Computed values

crystal  case  method  remark  mean Bader charge before modification of surface Ge bonded to 1 Cl of the added atoms [e]  mean net atomic charge (Bader) after modification, surface Ge with 1 added Cl neighbors [e]  mean Ge–Ge back-bond length before modification, for back bonds that stay intact, surface Ge bonded to 1 of the added Cl [angstrom]  mean bond distance from surface Ge carrying 1 added Cl to its back-bonded Ge neighbours, intact bonds, after modification [angstrom]
Ge(111) with a full top-site H termination (one H per top Ge atom) after adsorbing 1.6 HCl per nm²  surface unit cell of 1.25 nm²  r²SCAN+rVV10  a rebuilt layer, which a real surface needn't reach  0.00  0.43  2.438  2.477